1. Ta-Pt compound TaPt2 in I4/mmm, (110)-oriented surface, slab thickness = 7.2 Å: HSE06 WF 4.88 eV
2. Mg2Pt9Ag in P4/mmm: r2SCAN+SOC DOS near EF (about ±0.4 eV) 0.759 states/eV per atom